Q: What does DFT-PBE give for the (0 1 0) surface of ordered NiGe$_{0.5}$Si$_{0.5}$ in #31 (5.3 Å thick layer) (remark: doubtful: it includes the strain energy of another functional's geometry)?
A: The surface energy σ is 1.52 J m⁻².

Task: estimate the AM05 result for the (0 1 0) surface of TaNbO$_5$ in #8 (9.6 Å thick layer) (remark: doubtful: it includes the strain energy of another functional's geometry).
Answer: surface energy σ 0.78 J m⁻²

Task: estimate the DFT-PBEsol result for the (1 0 1) surface of W$_2$B in #140 (5.4 Å thick layer).
Answer: surface energy σ 3.69 J m⁻²

Task: estimate the DFT-PBEsol result for the (1 0 0) surface of TiGaSb in #43 (6.6 Å thick layer).
Answer: surface energy σ 1.42 J m⁻²

Q: What does optB86b-vdW give for the (100) surface of Pb5Se4Te in C2/m (18.9 Å film) (remark: doubtful: it includes the strain energy of another functional's geometry)?
A: The surface energy σ is 0.58 J m⁻².

Task: estimate the PET-OMat-S (machine-learned potential) result for the (1 1 0) surface of MnZn in #221 (12.7 Å thick layer) (remark: not the ground state).
Answer: surface energy σ 1.40 J m⁻²

Q: What does DFT-PBE give for the (11$\bar{2}$0) surface of Li$_2$ZnSi$_3$ in #156 (6.1 Å thick layer)?
A: The surface energy σ is 0.76 J m⁻².

Task: estimate the DFT-PBEsol result for the (11$\bar{2}$0) surface of LaYO$_3$ in #156 (7.6 Å thick layer).
Answer: surface energy σ 1.15 J m⁻²